Calculated properties

1. SiO2 on Si0.5Ge0.5(001) strained to Si, Si dangling bond (backed by two Si and one Ge, a centre of the Pb family) near the interface, 0.9 Å into the Si0.5Ge0.5 from interface 1, total charge +1, reaction: Si-H + H on an anion → bare Si + H2: r²SCAN (remark: one path at one site in one model; the reactants have a lower arrangement; a lower spin state wasn't relaxed; the same calculation in HSE06 missed its lab check) initial state (IS) energy with the zero set at the noninteracting neutral dangling bond, gas-phase H<sub>2</sub> and Si<sub>0.5</sub>Ge<sub>0.5</sub> valence-band-edge hole 0.38 eV
2. three-coordinated Si bonded to one Ge, one O and one Si near the interface of HfO<sub>2</sub>/SiO<sub>2</sub> on Si<sub>0.5</sub>Ge<sub>0.5</sub>(001) biaxially strained to Si, 0.4 Å into the Si0.5Ge0.5 from interface 4, the lower (001) face of Si0.5Ge0.5 against SiO2, total charge +1, reaction: Si-H + H on an anion → bare Si + H2: HSE06 (remark: one path at one site in one model; the reactants have a lower arrangement; this method missed its lab check) initial state (IS) energy with the zero set at the noninteracting neutral dangling bond, gas-phase H<sub>2</sub> and Si<sub>0.5</sub>Ge<sub>0.5</sub> valence-band-edge hole -0.19 eV